Formula; Case; Method; Remark; Minimum Hirshfeld spin population on an OH ligand; Maximum Hirshfeld spin population on a single hydroxo ligand
gaseous MoCp(OH)2; name: (cyclopentadienyl)dihydroxomolybdenum; ωB97X-D3(BJ); a ground state's spin is unsure; 0.06; 0.07
gaseous GaH(OH)2⁻; doublet, anion of: hydridodihydroxogallium; ωB97X-D3(BJ); -; 0.07; 0.09
gaseous BMe(OH)2⁺; doublet, cation of: dihydroxy(methyl)borane; ωB97X-D3(BJ); -; 0.05; 0.15
gaseous GaMe(OH)2⁻; doublet, anion of: dihydroxo(methyl)gallium; ωB97X-D3(BJ); -; 0.07; 0.09